AlIn5N6 [P3m1, trigonal] was studied in PBE0, where its calculated largest spacing between adjacent energy levels near the Fermi level equals 1.772 eV and its calculated gap between the highest occupied and lowest unoccupied levels equals 1.772 eV.
O substituting for N (next to 1 Ge and 2 Si) in GeSi5N8 [I-4] (1 in 16) was studied in PBEsol, where its calculated largest spacing between adjacent energy levels near the Fermi level equals 1.654 eV and its calculated gap between the highest occupied and lowest unoccupied levels equals 0.090 eV.
The (001) facet of halite (table salt) (14.0 Å film) was studied in vdW-DF-cx, where its valence band maximum below the vacuum level equals 6.4 eV. Experimentally, NaCl (Fm-3m) has an ionisation energy of 8.54 eV (photoelectric threshold).
A sheet of Mo4Se5S3 [Cm] (2 layers) was studied in r²SCAN+rVV10 (remark: doubtful), where its valence band maximum below the vacuum level equals 5.3 eV.